## RaPtCl6 (No. 166)
DFT-r2SCAN results
strong optical absorption onset E_onset at 10 μm⁻¹: 2.626 eV
optical reflectance for 589 nm light: 18.32 %
589 nm refractive index: 2.495
Im(ñ) at 589 nm: 0.054
193 nm refractive index: 1.363
Im(ñ) at 193 nm: 0.182